Cs2TcF6 (cesium technetium fluoride) (P-3m1), K(Cs), x_K = 25% | r²SCAN | density of states within about 0.4 eV of the Fermi energy: 0.932 states/eV per atom
Sc4SeS2 (R-3m), neutral V(S), 28-atom supercell | v2-sregTM | density of states within about 0.4 eV of the Fermi energy: 0.683 states/eV per atom
KAsSeO6 (P312) | r²SCAN (remark: doubtful) | orientationally averaged effective hole mass (harmonic average): 5.079 m0
intermetallic Zr3NiCu2Al3 (P31m), Ag(Cu), 1 out of 6 | r2SCAN+rVV10 | density of states within about 0.4 eV of the Fermi energy: 0.519 states/eV per atom